Calculated properties

Calculations on the reaction Mo(cht)(CO)3 → Mo(cht)(CO)2* + CO (Mo(cht)(CO)3 = tricarbonyl(cycloheptatriene)molybdenum) on amorphous SiO₂ film surface with an areal OH density of 4.1/nm² (10 Pa gas pressure, 1.45 nm² cell) with transition-state theory on optB88-vdW//r²SCAN+rVV10 (remark: not checked against measurements; one patch of a glass that a learned potential made; the slab has a lower form) yield a log10 of the rate constant of desorption of the gaseous product in s⁻¹ (250 °C) of 12.7.